r2SCAN meta-GGA run on rock-salt NaF (Fm-3m), neutral H interstitial, 32-atom cell finished: M_tot per cell = 1 Bohr magnetons, max. atomic spin moment m_s = 0.265 Bohr magnetons
DFT (PBE) run on RuSeTe (Pmn21), (100) surface, 9.9 Å film finished: conduction band minimum below the vacuum level = 4.86 eV
PET-OMAD-S (machine-learned potential) run on HfNbC2 (R-3m), (10-10) surface, 4.6 Å film finished: surface energy γ = 3.95 J/m^2
r2SCAN+D3(BJ) run on HfSn2S5Se (P3m1), P substituting for Se, 1 in 4 (remark: doubtful: the moment doesn't fit the electron count, so bands are partly filled on this k-mesh) finished: M_tot per cell = 0.778 Bohr magnetons, max. atomic spin moment m_s = 0.240 Bohr magnetons